DFT results

formula  symmetry  system  experiment  theory  calculated band-gap energy [eV]
GaInO3  Cm, monoclinic  +1% uniaxial strain along [010]  unstrained GaInO3 (β-Ga2O3 type, C2/m): band gap = 3.3 eV (approximate)  DFT (PBE)  1.1